At the RPBE ΔSCF on r²SCAN+rVV10 geometries level, a surface Ta atom (bonded to H and 10 Ta, and to Si of the adsorbate; level with the adsorbate-free surface's top heavy atom) beside reacted SiH2I2 (split into SiH (on Ta), H (on Ta) and 2 × I (on Ta)) on bare Ta(110) (coverage 0.81 per nm²) (remark: its lab check passed, but had no case like this; other products may be lower) shows a binding energy of the Ta 4f7/2 photoemission line (zero at the Fermi level, calibrated using one measured line) of 21.77 eV and a Ta 4f7/2 core-level shift with respect to the substrate line of 0.20 eV.